Calculated properties

r2SCAN meta-GGA gives Ag4MgPd5 (space group P4/mmm, #123) an ε2^inter(3 eV) of 8.9 and an ε2^inter(5 eV) of 4.4. r2SCAN meta-GGA predicts that Ag3BiO4 (space group P-43n) has an ε2^inter(3 eV) of 6.7 and an ε2^inter(5 eV) of 4.8. r2SCAN meta-GGA predicts that Hf3N8NbSc3 (space group R-3m, #166) has an ε2^inter(0.5 eV) of 4.4, an ε2^inter(0.75 eV) of 7.2, an ε2^inter(1 eV) of 3.8, an ε2^inter(1.25 eV) of 1.6, an ε2^inter(1.5 eV) of 1.2 and an ε2^inter(2 eV) of 0.43. r2SCAN meta-GGA gives Cu2Pd8Ti (space group C2/m, #12) an ε2^inter(0.5 eV) of 75, an ε2^inter(0.75 eV) of 70, an ε2^inter(1 eV) of 63, an ε2^inter(1.25 eV) of 60, an ε2^inter(1.5 eV) of 49 and an ε2^inter(2 eV) of 27. r2SCAN meta-GGA predicts that Co4IrRh (space group Immm, #71) has an ε2^inter(0.5 eV) of 28, an ε2^inter(0.75 eV) of 54, an ε2^inter(1 eV) of 52, an ε2^inter(1.25 eV) of 47, an ε2^inter(1.5 eV) of 43 and an ε2^inter(2 eV) of 37. r2SCAN meta-GGA gives Bi2Li3Y (space group P-3m1, #164) an ε2^inter(3 eV) of 15 and an ε2^inter(5 eV) of 10. r2SCAN meta-GGA predicts that ScHf2Zr5 (space group I4/mmm) has an ε2^inter(0.5 eV) of 50, an ε2^inter(0.75 eV) of 40, an ε2^inter(1 eV) of 38, an ε2^inter(1.25 eV) of 29, an ε2^inter(1.5 eV) of 23 and an ε2^inter(2 eV) of 16. r2SCAN+rVV10 gives LiSbPo2 (space group C2/c) an ε2^inter(3 eV) of 10 and an ε2^inter(5 eV) of 5.4. r2SCAN+rVV10 predicts that europium oxyiodide (EuOI) (space group P4/nmm, #129) has an ε2^inter(0.5 eV) of 6.3, an ε2^inter(0.75 eV) of 4.2, an ε2^inter(1 eV) of 2.4, an ε2^inter(1.25 eV) of 1.5, an ε2^inter(1.5 eV) of 1.0 and an ε2^inter(2 eV) of 0.32. r2SCAN meta-GGA predicts that YScZnGa (space group F-43m) has an ε2^inter(0.5 eV) of 12, an ε2^inter(0.75 eV) of 14, an ε2^inter(1 eV) of 15, an ε2^inter(1.25 eV) of 20, an ε2^inter(1.5 eV) of 33 and an ε2^inter(2 eV) of 24. r2SCAN meta-GGA gives Pd14ScTe (space group P4/mmm, #123) an ε2^inter(0.5 eV) of 126, an ε2^inter(0.75 eV) of 78, an ε2^inter(1 eV) of 49, an ε2^inter(1.25 eV) of 32, an ε2^inter(1.5 eV) of 27 and an ε2^inter(2 eV) of 19. r2SCAN meta-GGA predicts that Ca7GeN2Sn2 (space group Cmmm, #65) has an ε2^inter(0.5 eV) of 14, an ε2^inter(0.75 eV) of 4.2, an ε2^inter(1 eV) of 4.8, an ε2^inter(1.25 eV) of 6.7, an ε2^inter(1.5 eV) of 15 and an ε2^inter(2 eV) of 11. r2SCAN meta-GGA gives CdPb3Zr5 (space group P63/mcm, #193) an ε2^inter(0.5 eV) of 51, an ε2^inter(0.75 eV) of 25, an ε2^inter(1 eV) of 24, an ε2^inter(1.25 eV) of 24, an ε2^inter(1.5 eV) of 19 and an ε2^inter(2 eV) of 18. r2SCAN meta-GGA gives Ba2Cu5Zn12 (space group R-3m, #166) an ε2^inter(3 eV) of 9.0 and an ε2^inter(5 eV) of 4.8. r2SCAN meta-GGA gives CrMo5V4 (space group P4/mmm, #123) an ε2^inter(0.5 eV) of 56, an ε2^inter(0.75 eV) of 35, an ε2^inter(1 eV) of 37, an ε2^inter(1.25 eV) of 37, an ε2^inter(1.5 eV) of 33 and an ε2^inter(2 eV) of 28. r2SCAN meta-GGA predicts that Au6Ba2Sr (space group P6/mmm, #191) has an ε2^inter(0.5 eV) of 33, an ε2^inter(0.75 eV) of 17, an ε2^inter(1 eV) of 6.4, an ε2^inter(1.25 eV) of 5.9, an ε2^inter(1.5 eV) of 8.9 and an ε2^inter(2 eV) of 14.